Simulation summary

When O-deficient, Y-doped monoclinic ZrO₂ (P21/c), 12.5% of cation sites holding Y and 3.12% of O sites empty for charge neutrality (on a (001) polar-phase template at -2% epitaxial strain, in its own energetically favored orientation, one Zr₂₈Y₄O₆₂ quasirandom configuration) is calculated with r2SCAN+rVV10, the Z*(Y), mean is 3.97 e, the Z*(Zr), mean is 5.24 e and the Z*(O), mean is -2.62 e.
We ran PBE0-D3(BJ)/SMD//B3LYP-D4 on the F⁻ cleavage of the Si-O bond in Si(CH₂Cl)(CH₃)₂-OSiH₃ in aqueous solution, a cluster representing a silylated oxide or low-k film (1 M etchant, 3 more waters treated explicitly, associative channel) (remark: this method missed its lab check) and found that its Gibbs free energy barrier at 25 °C (largest rise from the reactants or any preceding minimum) is 89.4 kJ/mol and its log10(k_Eyring/s⁻¹) per bond at 25 °C with 1 mol/L etchant is -2.9.
We ran r2SCAN on Ge at the coincidence interface of Mo(110) with bcc Ta(110) (substituting for Mo 1.3 Å from the interface plane, one solute atom per 0.63 nm², matched at 9:8 surface cells, rotated by 19.5°, Ta strained by 1.1% and 1.1%) (remark: not checked against measurements; an idealized interface, with no sites tried inside the Ta; an atom of the conductor has entered the other material) and found that its impurity segregation energy with respect to the substitutional position in bulk Mo (negative = attractive) is -0.06 eV.
We ran DD-PBE0 on HSE06 geometries on Vac(Mg)–Na(Mg) in periclase (MgO) (charge +1, spin 2, about C2v symmetry, nucleus: O with 4 Mg at 2.02 to 2.21 Å and 1 Na at 2.25 Å, with the most spin, mean of 2 alike) and found that its isotropic hyperfine interaction with the oxygen-17 nucleus is -11.6 MHz, its electron–nuclear dipolar coupling constant T for ¹⁷O (A∥ = A_iso + 2T) is -31.1 MHz, its quadrupolar coupling constant χ of oxygen-17 is -16.3 MHz and its N↑ − N↓ in the atom's Voronoi cell is 0.858 electrons.
When the aqueous oxidation of the Si-Si bond of SiH2(NH2)-SiH3 (a cluster model of silicon-rich nitride) by peracetic acid (3 additional explicit water molecules, 1 M etchant, stepwise oxidation) is calculated with r2SCAN-D4/SMD//B3LYP-D4 (remark: this method missed its lab check; probably overstates the barrier, as another protonated group would leave first), the Gibbs free energy barrier at 25 °C (largest rise from the reactants or any preceding minimum) is 17.1 kJ/mol and the log10(k_Eyring/s⁻¹) per bond at 25 °C with 1 mol/L etchant is 9.8.
We ran HSE06 on Hᵢ–Ga(Hf) in ZrHfO₄ (space group Pc) (ordered alloy, ground-state structure in each charge state) (remark: not checked against measurements) and found that its trace of the relaxation volume tensor for q = -2, E_F at the VBM is 3.2 Å3, its relaxation volume ΔV_rel of the -2 charge state, Fermi energy at the conduction band edge is -0.3 Å3, its dE_f/dε_∥ ((001) biaxial strain, tension positive, charge state -2, E_F = E_VBM) is -48 meV/% and its dE_f/dε (uniaxial stress ∥ [100], tensile ε > 0, q = -2, E_F = E_VBM) is 29 meV/%.
When Si(Ga)–Li(Ga) in wurtzite GaN (space group P6₃mc) (charge +1, spin 1, about C1 symmetry, nucleus: N with 3 Ga at 1.94 to 1.95 Å and 1 Li at 2.31 Å, with the most spin, mean of 2 alike) is calculated with r2SCAN on HSE06 geometries (remark: in a test radical the isotropic part was over 25% off the all-electron value), the isotropic hyperfine parameter A_iso of ¹⁴N is 22.1 MHz and the ¹⁴N anisotropic hyperfine constant b (A∥ = a + 2b) is 15.4 MHz.
We ran r2SCAN+rVV10 on a polar o-phase (Pca21) HfO₂ (001) film with 6 layers of metal ions and vacuum on both sides (polar axis c, 1×2 cell, with 2 × (OH⁻ added on the positive face and H⁺ added on the negative face), doped with 1 N for O and 1 F for O per 52 Å² cell, dopants in the middle layers) (remark: not checked against measurements) and found that its average change in bond vectors upon doping, cation layer 1 counted from the polarization-positive face is 0.05 Å, its average change in bond vectors upon doping, cation layer 2 counted from the polarization-positive face is 0.08 Å, its average change in bond vectors upon doping, cation layer 3 counted from the polarization-positive face is 0.12 Å, its average change in bond vectors upon doping, cation layer 4 counted from the polarization-positive face is 0.05 Å, its average change in bond vectors upon doping, cation layer 5 counted from the polarization-positive face is 0.02 Å and its average change in bond vectors upon doping, cation layer 6 counted from the polarization-positive face is 0.01 Å.
When Mg(Si)–Be(Si) in 4H-SiC (space group P6₃mc) (4H polytype, charge 0, spin 1, on the hexagonal site of Si and the hexagonal site of Si, about C1 symmetry, nucleus: Mg with 4 C at 2.13 to 2.16 Å, part of the defect, 2.13 Å from the atom with the most spin) is calculated with PBEsol on HSE06 geometries (remark: may be spin-contaminated; the isotropic part lacks core polarization), the ²⁵Mg Fermi contact term a_iso is 3.68 MHz and the anisotropic ²⁵Mg hyperfine coupling constant b (A∥ = a + 2b) is 1.04 MHz.
We ran r2SCAN+rVV10 on the etch step (*Ge)(*Si)GeF2 + HF(g) + H2O(g) → (*Ge)GeF3 + *SiH + H2O(g) (HF breaking the Ge-Si back bond, with H2O as the proton's relay; once the site has reacted with 1 HF) on hydrogen-passivated Si₀.₅Ge₀.₅(100)-2×1 surface with a single H bonded to every dimer atom (the Ge whose 2.39 Å bond is severed, initially bonded to F (1.75, 1.77 Å), Si (2.39 Å) and Ge (2.43 Å), simulation cell of 1.22 nm²) (remark: its k-points omit Γ, so the gap may be too wide; one random arrangement of the alloy) and found that its HOMO level of the slab before the etch step (E_vac = 0) is -5.43 eV, its vacuum-referenced lowest unoccupied eigenvalue of the slab prior to the step is -3.69 eV and its position of the slab's highest occupied electronic level after the step and loss of any gaseous product (vacuum level set to zero) is -5.68 eV.
We ran r2SCAN on Sr(Zr)–C(O) in monoclinic ZrO₂ (lowest-energy configuration for each charge state) (remark: the supercell may bias an open shell's anisotropy; not checked against measurements) and found that its dE_f/dε_∥ ((001) biaxial strain, tension positive, charge state -1, E_F = E_VBM) is -381 meV/% and its dE_f/dε (uniaxial stress ∥ [100], tensile ε > 0, q = -1, E_F = E_VBM) is -185 meV/%.
When the etch step (*Si)(*SiH)2Si(NH2) + H2O(g) → (*Si)(*SiH)Si(NH2)(OH) + *SiH2 (H2O breaking the Si-Si chain bond) on Si(110), with one H on each top Si atom (1.25 nm² cell) is calculated with HSE06-D3(BJ)//r2SCAN+rVV10 with a CCSD(T) cluster correction (remark: not checked against measurements), the binding energy of the reactant to the surface (negative if bound) is -0.26 eV and the E(product) − E(separated reactants) is 0.33 eV.
We ran harmonic transition-state theory on RPBE//rev-vdW-DF2 on the reaction of adsorbed Al(C₂H₅)₂ with adsorbed CuI to form adsorbed Al(C₂H₅)₂I and an adsorbed copper atom on Al/Cu-terminated θ-CuAl₂(101) and found that its log10 of the forward rate constant in site⁻¹ s⁻¹ at 200 °C and unit coverages is 9.5, its log10 of the forward rate constant in site⁻¹ s⁻¹ at 300 °C and unit coverages is 9.9 and its log10 of the forward rate constant in site⁻¹ s⁻¹ at 400 °C and unit coverages is 10.1.
We ran r2SCAN ΔSCF on Liᵢ–Ga(As) in zinc-blende GaAs (charge -1, atom: Li with 7 Ga at 2.43 to 2.94 Å and 3 As at 2.56 Å, part of the defect) (remark: such values missed their lab check, which had only other elements; one k-point can split like atoms by about 0.3 eV) and found that its ΔE_B(Li 1s) relative to Li_Ga (q = -2) is 2.16 eV, its Li 1s BE shift due to initial-state effects, relative to the Li-on-Ga defect at q = -2 is 2.11 eV and its final-state contribution to the Li 1s core-level shift relative to Li on the Ga site in charge state -2 is 0.05 eV.
When the reaction O-Si(NCO)3* + H2O → O-Si(NCO)2(OH)* + HNCO (co-reactant's ligand exchange; following O-H* + Si(NCO)4 → O-Si(NCO)3* + HNCO; the grafted Si is bonded to one O of the surface) on hydroxylated α-cristobalite SiO₂(101) (single silanols, 4.9 OH/nm²) (calculated in a cell of 1.63 square nanometers) is calculated with transition-state theory on HSE06-D3(BJ)//r2SCAN+rVV10 (remark: r2SCAN+rVV10 missed its lab check on barriers), the log10(r/s⁻¹) per free site from the gas at 1 Torr and 100 °C is -4.0, the log10(r/s⁻¹) per free site from the gas at 1 Torr and 200 °C is -3.1, the log10(r/s⁻¹) per free site from the gas at 1 Torr and 300 °C is -2.5, the log10(r/s⁻¹) per free site from the gas at 1 Torr and 400 °C is -2.1, the common logarithm of the rate coefficient in s⁻¹ for reaction from the adsorbed state at T = 100 °C is -2.1 and the common logarithm of the rate coefficient in s⁻¹ for reaction from the adsorbed state at T = 200 °C is 0.7.
We ran r2SCAN on S on C's site next to S on C's site in C (space group Fd-3m) (in its lowest form at each charge) and found that its relaxation volume in charge state 0 is 16.0 Å3, its formation energy sensitivity to equibiaxial tensile strain in the (001) plane for the defect with charge 0, ∂E_form/∂ε is -803 meV/%, its strain sensitivity of the defect formation energy under [110] uniaxial tensile stress, signed minimum over orientations (q = 0) is -539 meV/% and its maximum ∂E_form/∂ε over orientations, uniaxial tension along [110] with lateral relaxation, charge state 0 is -254 meV/%.